Simulation summary

Crystal	Symmetry	Theory	Remark	Energy of mixing from BaSrTi2O6 and BaCaTi2O6 in the P4mm structure [meV/atom]
Ba2SrCaTi4O12	No. 107	rigid-ion Morse (force field)	doubtful: the cell and its end members may not have kept one structure	1.691